| formula | symmetry | case | method | remark | result |
|---|---|---|---|---|---|
| Co4Pt5Cd | P4/mmm | on the lattice of Co4Pt5Zn | PBEsol+DMFT | - | theoretical band gap 0.0 eV |
| tetragonal SrPtSn2Ge | I4mm, no. 107 | cell parameters taken from SrNiSn2Ge | r2SCAN | - | elastic stiffness constant C33 155.1 GPa; elastic stiffness constant C44 40.63 GPa; ν_VRH 0.338; longitudinal wave speed cL in a polycrystal 4.192 km s⁻¹; S-wave velocity of the polycrystalline material 2.075 km s⁻¹; elastic-constant Debye temperature TD 245.3 K |
| monoclinic Co2Cu2Ni3 | Cm, no. 8 | - | PBEsol | - | net magnetization 0.7 Bohr magnetons per atom |
| orthorhombic Co6Pd2FeNi | Amm2, no. 38 | - | PBEsol | - | cell parameter a 4.058 Å; b 2.548 Å; unit-cell parameter c 22.21 Å; density 9.848 g/cm^3; average distance from each atom to its closest neighbor 2.452 Å |
| tetragonal LiGa2PSe2 | I-4m2, no. 119 | - | PBEsol | - | elastic stiffness constant C13 33.63 GPa; elastic stiffness constant C33 67.99 GPa; elastic stiffness constant C44 19.45 GPa; median ħω of optical transitions 4.863 eV; ν_VRH 0.300; longitudinal wave speed cL in a polycrystal 4.364 km s⁻¹ |
| orthorhombic Ni3Cu2Ga | Cmmm, no. 65 | - | MACE-MPA-0 (machine-learned potential) | without LO-TO splitting | maximum zone-center phonon frequency (no LO-TO splitting) 246 cm⁻¹ |
| orthorhombic Ca2Ni2Cu | Immm, no. 71 | - | r2SCAN | - | elastic-constant Debye temperature TD 330.0 K |
| monoclinic Sr2BiNbO6 | C2/m, no. 12 | cell parameters taken from Ba2BiNbO6 | HSE06 | - | theoretical lowest direct bandgap 3.298 eV |
| orthorhombic Hf2VC2N | Imm2, no. 44 | - | PBEsol+DMFT | - | maximum dynamically screened moment of a d shell in the paramagnetic state 0.374 Bohr magnetons; maximum instantaneous local moment of a d shell 1.819 Bohr magnetons; quasiparticle mass enhancement 1.321 |
| monoclinic Pb5SnSe4Te2 | Pm, no. 6 | - | PET-MAD-S 1.6 (machine-learned potential) | - | lowest zone-center optical phonon frequency (negative if imaginary) -72.01 cm⁻¹ |
| orthorhombic IrAsS | Pmn21, no. 31 | - | PET-OMat-S (machine-learned potential) | - | G_VRH 94.77 GPa; Young's modulus E in the Hill approximation 234.8 GPa; ν_VRH 0.239; longitudinal wave speed cL in a polycrystal 5.374 km s⁻¹; S-wave velocity of the polycrystalline material 3.148 km s⁻¹; elastic-constant Debye temperature TD 401.6 K |
| tetragonal Ta5W3 | P4/mmm, no. 123 | - | PET-OMAD-S (machine-learned potential) | - | mean atomic volume 17 Å^3/atom |
| orthorhombic SrLi4P2 | Cmmm, no. 65 | - | LDA | - | heat of formation -0.7 eV/atom |
| rhombohedral RuPd3GeSi3 | R3, no. 146 | - | r2SCAN | - | N(E) within ~0.2 eV of EF 0.402 states/eV per atom |
| Cu2Ni3Sn2 | C2/m | - | PET-OMat-S (machine-learned potential) | without LO-TO splitting | maximum zone-center phonon frequency (no LO-TO splitting) 256 cm⁻¹ |
| monoclinic La2TaNbO8 | P2, no. 3 | - | HSE06 | - | theoretical lowest direct bandgap 5.374 eV; hole eff. mass (directional harmonic avg.) 1.777 m0 |